First-principles data

Pd8Pb3Si (P-6m2), at a pressure of 8 GPa by r²SCAN → change in volume -5.438 %
Hf3CN2 (Fmmm) by WC → density of states within about 0.4 eV of the Fermi level 0.225 states/eV per atom